Calculated properties

At the TASK level, C13H11Br2N2Sb (Cm) (+2% biaxial strain in the (001) plane, other dimensions held) shows a calculated smallest direct gap of 2.545 eV.